Simulation summary

| compound | system | method | remark | result |
|---|---|---|---|---|
| amorphous Si3N4 with 4.3 F and 4.3 NH per nm² | surface N atom (bonded to 3 Si; 2.1 Å below the surface's top heavy atom; one of 11 alike) | HSE06 ΔSCF on r2SCAN+rVV10 geometries | its lab check passed, but had no case like this; one small patch, and a learned potential made the glass; the surface is metastable, as it has a lower form | core-level N 1s binding energy (from the vacuum level, calibrated to one measured line) 403.26 eV; core-level N 1s binding-energy shift (relative to the substrate's own line) 0.35 eV |
| α-cristobalite SiO₂(101) with 4.9 Q³ silanols/nm² | N atom (bonded to 2 C and Ga; accepting an H bond from O; one of 2 alike) of intact adsorbed Ga(NMe2)3, adsorbed at an areal density of 0.61/nm² | HSE06 ΔSCF on r2SCAN+rVV10 geometries | its lab check passed, but had no case like this; at best metastable, as a reacted form is lower | core-level N 1s binding energy (from the vacuum level of the adsorbate-free surface, calibrated to one measured line) 404.10 eV |